First-principles data

| Crystal | Symmetry | Functional | D(E) averaged from about 0.2 eV below to about 0.2 eV above E_F [states/eV per atom] |
|---|---|---|---|
| PbZr3 | P63/mmc, No. 194 | r²SCAN+rVV10 | 0.816 |